{"formula": "FeSi2", "sg": "P4/mmm", "case": "(110) surface", "xc": "DFT (r2SCAN)", "surface energy per unit area [J/m2]": 1.77}
{"formula": "In2SnTe", "sg": "R3m", "case": "(11-20) surface", "xc": "r2SCAN+rVV10", "surface energy per unit area [J/m2]": 0.41}
{"formula": "monoclinic V₈MoGe", "sg": "P2/m, #10", "case": "(112) facet", "xc": "DFT (r2SCAN)", "surface energy per unit area [J/m2]": 2.43}
{"formula": "Ca38Mn7Bi15N15", "sg": "P4/mmm", "case": "(001) surface", "xc": "r2SCAN+rVV10", "remark": "may be polar", "surface energy per unit area [J/m2]": 1.06}
{"formula": "orthorhombic Ag₂TaSbO₆", "sg": "Imm2, #44", "case": "(031) facet", "xc": "DFT (r2SCAN)", "remark": "may be polar", "surface energy per unit area [J/m2]": 1.08}
{"formula": "Ni2GeO4", "sg": "Fd-3m", "case": "(100) surface", "xc": "r2SCAN+U", "surface energy per unit area [J/m2]": 1.66}
{"formula": "orthorhombic Ti₂BC", "sg": "Pmma, #51", "case": "(210) facet", "xc": "DFT (r2SCAN)", "surface energy per unit area [J/m2]": 2.24}
{"formula": "K2Na7Sb3", "sg": "P-3m1", "case": "(0001) surface", "xc": "DFT (r2SCAN)", "remark": "may be polar", "surface energy per unit area [J/m2]": 0.42}
{"formula": "trigonal GaSnSe₂", "sg": "P3m1, #156", "case": "(0001) facet", "xc": "r2SCAN+rVV10", "surface energy per unit area [J/m2]": 0.12}
{"formula": "tetragonal NbSe₄", "sg": "P4/mcc, #124", "case": "(210) facet", "xc": "DFT (r2SCAN)", "surface energy per unit area [J/m2]": 0.11}
{"formula": "tetragonal Fe₅Al₄", "sg": "I4/mmm, #139", "case": "(110) facet", "xc": "DFT (r2SCAN)", "surface energy per unit area [J/m2]": 1.66}
{"formula": "tetragonal Pt₃Si", "sg": "I4/mcm, #140", "case": "(101) facet", "xc": "DFT (r2SCAN)", "surface energy per unit area [J/m2]": 1.37}